Simulation summary

| Crystal | Space group | System | Method | Calculated largest energy gap near the Fermi level [eV] | Calculated electronic gap between occupied and empty levels [eV] |
|---|---|---|---|---|---|
| Nb4Pt5Ge5 | C2 | neutral Pt vacancy (7-fold site), 28-atom cell | DD-r²SCANH | 0.859 | 0.859 |